{"compound": "V5Si4", "space_group": "P41212", "system": "(110) surface", "method": "DFT (r2SCAN)", "surface formation energy [J m-2]": 1.8}